Calculated properties

Compound  Space group  Theory  Heat of formation [eV/atom]
SrZn$_2$O$_3$  Immm, orthorhombic  DFT-PBEsol  -1.9